## Ag$_{2}$AlBO$_{4}$ in I$\bar{4}$, valence-band holes
HSE06 + spin-orbit coupling results
remark: The holes are so heavy that they may hop rather than move in bands, which the calculation assumes
Seebeck coefficient at 900 K (doping 1e+18 per cm³): 891 μV/K
Seebeck coefficient at 900 K (doping 1e+19 per cm³): 693 μV/K
Seebeck coefficient at 900 K (doping 1e+20 per cm³): 494 μV/K
Seebeck coefficient at 900 K (doping 1e+21 per cm³): 295 μV/K

## KBPO4F in Cc, holes
r²SCAN + spin-orbit coupling results
remark: The holes are so heavy that they may hop rather than move in bands, which the calculation assumes
Seebeck coefficient at 900 K (doping 1e+18 per cm³): 894 μV/K
Seebeck coefficient at 900 K (doping 1e+19 per cm³): 696 μV/K
Seebeck coefficient at 900 K (doping 1e+20 per cm³): 498 μV/K
Seebeck coefficient at 900 K (doping 1e+21 per cm³): 299 μV/K

## Y$_{3}$GaS$_{6}$ in Cmc2$_{1}$, valence-band holes
r²SCAN + spin-orbit coupling results
Seebeck coefficient at 900 K (doping 1e+18 per cm³): 760 μV/K
Seebeck coefficient at 900 K (doping 1e+19 per cm³): 562 μV/K
Seebeck coefficient at 900 K (doping 1e+20 per cm³): 366 μV/K
Seebeck coefficient at 900 K (doping 1e+21 per cm³): 186 μV/K

## TlNdS$_{2}$ in R$\bar{3}$m, mobile electrons
HSE06 hybrid DFT results
Seebeck coefficient at 900 K (doping 1e+18 per cm³): -757 μV/K
Seebeck coefficient at 900 K (doping 1e+19 per cm³): -559 μV/K
Seebeck coefficient at 900 K (doping 1e+20 per cm³): -361 μV/K
Seebeck coefficient at 900 K (doping 1e+21 per cm³): -170 μV/K

## Zn(NH3)CO3 in Pna21, electrons
HSE06 + spin-orbit coupling results
Seebeck coefficient at 900 K (doping 1e+18 per cm³): -576 μV/K
Seebeck coefficient at 900 K (doping 1e+19 per cm³): -378 μV/K
Seebeck coefficient at 900 K (doping 1e+20 per cm³): -190 μV/K

## kaolinite (Al$_{2}$Si$_{2}$O$_{5}$(OH)$_{4}$), valence-band holes
r²SCAN + spin-orbit coupling results
remark: The holes are so heavy that they may hop rather than move in bands, which the calculation assumes
Seebeck coefficient at 900 K (doping 1e+18 per cm³): 845 μV/K
Seebeck coefficient at 900 K (doping 1e+19 per cm³): 646 μV/K
Seebeck coefficient at 900 K (doping 1e+20 per cm³): 448 μV/K
Seebeck coefficient at 900 K (doping 1e+21 per cm³): 249 μV/K

## Ga$_{5}$P$_{3}$Se$_{3}$ in Pmm2, valence-band holes
HSE06 + spin-orbit coupling results
Seebeck coefficient at 900 K (doping 1e+18 per cm³): 626 μV/K
Seebeck coefficient at 900 K (doping 1e+19 per cm³): 428 μV/K
Seebeck coefficient at 900 K (doping 1e+20 per cm³): 232 μV/K
Seebeck coefficient at 900 K (doping 1e+21 per cm³): 61 μV/K

## CaCd$_{2}$P$_{2}$ in P$\bar{3}$m1, mobile electrons
r²SCAN + spin-orbit coupling results
Seebeck coefficient at 900 K (doping 1e+18 per cm³): -622 μV/K
Seebeck coefficient at 900 K (doping 1e+19 per cm³): -428 μV/K
Seebeck coefficient at 900 K (doping 1e+20 per cm³): -257 μV/K
Seebeck coefficient at 900 K (doping 1e+21 per cm³): -122 μV/K

## Na$_{2}$CdCl$_{4}$ in Pbam, valence-band holes
r²SCAN + spin-orbit coupling results
Seebeck coefficient at 900 K (doping 1e+18 per cm³): 850 μV/K
Seebeck coefficient at 900 K (doping 1e+19 per cm³): 652 μV/K
Seebeck coefficient at 900 K (doping 1e+20 per cm³): 453 μV/K
Seebeck coefficient at 900 K (doping 1e+21 per cm³): 255 μV/K

## Bi$_{2}$WO$_{6}$ (BWO) in Aea2, mobile electrons
HSE06 + spin-orbit coupling results
Seebeck coefficient at 900 K (doping 1e+18 per cm³): -669 μV/K
Seebeck coefficient at 900 K (doping 1e+19 per cm³): -471 μV/K
Seebeck coefficient at 900 K (doping 1e+20 per cm³): -274 μV/K
Seebeck coefficient at 900 K (doping 1e+21 per cm³): -93 μV/K

## CuC$_{4}$ONH$_{7}$Cl in C2/m, mobile electrons
HSE06 + spin-orbit coupling results
Seebeck coefficient at 900 K (doping 1e+18 per cm³): -763 μV/K
Seebeck coefficient at 900 K (doping 1e+19 per cm³): -564 μV/K
Seebeck coefficient at 900 K (doping 1e+20 per cm³): -366 μV/K
Seebeck coefficient at 900 K (doping 1e+21 per cm³): -165 μV/K

## K$_{2}$Pb$_{2}$Ge$_{2}$O$_{7}$ in P$\bar{3}$, mobile electrons
r²SCAN + spin-orbit coupling results
Seebeck coefficient at 900 K (doping 1e+18 per cm³): -657 μV/K
Seebeck coefficient at 900 K (doping 1e+19 per cm³): -459 μV/K
Seebeck coefficient at 900 K (doping 1e+20 per cm³): -267 μV/K
Seebeck coefficient at 900 K (doping 1e+21 per cm³): -113 μV/K

## Zn2Ti3O8 in C2/m, electrons
HSE06 + spin-orbit coupling results
Seebeck coefficient at 900 K (doping 1e+18 per cm³): -729 μV/K
Seebeck coefficient at 900 K (doping 1e+19 per cm³): -531 μV/K
Seebeck coefficient at 900 K (doping 1e+20 per cm³): -336 μV/K
Seebeck coefficient at 900 K (doping 1e+21 per cm³): -162 μV/K

## MgBeSe$_{2}$ in Cm, mobile electrons
r²SCAN + spin-orbit coupling results
Seebeck coefficient at 900 K (doping 1e+18 per cm³): -637 μV/K
Seebeck coefficient at 900 K (doping 1e+19 per cm³): -439 μV/K
Seebeck coefficient at 900 K (doping 1e+20 per cm³): -246 μV/K
Seebeck coefficient at 900 K (doping 1e+21 per cm³): -88 μV/K

## SrAgSF in P4/nmm, valence-band holes
HSE06 + spin-orbit coupling results
Seebeck coefficient at 900 K (doping 1e+18 per cm³): 742 μV/K
Seebeck coefficient at 900 K (doping 1e+19 per cm³): 543 μV/K
Seebeck coefficient at 900 K (doping 1e+20 per cm³): 345 μV/K
Seebeck coefficient at 900 K (doping 1e+21 per cm³): 149 μV/K

## BiSb3Te6 in Cm, electrons
HSE06 + spin-orbit coupling results
Seebeck coefficient at 900 K (doping 1e+18 per cm³): 26 μV/K
Seebeck coefficient at 900 K (doping 1e+19 per cm³): -14 μV/K
Seebeck coefficient at 900 K (doping 1e+20 per cm³): -116 μV/K